{"compound": "GeMg4S5", "space_group": "I4", "system": "start: r²SCAN", "method": "G0W0@r²SCAN", "minimum direct G0W0 band gap (r2SCAN starting point) [eV]": 2.65, "lowest direct bandgap relative to the fundamental bandgap (one-shot GW from r2SCAN) [eV]": 0.14}
{"compound": "RbHSeO3", "space_group": "P1", "method": "G0W0@r²SCAN", "minimum direct G0W0 band gap (r2SCAN starting point) [eV]": 7.24, "lowest direct bandgap relative to the fundamental bandgap (one-shot GW from r2SCAN) [eV]": 0.03}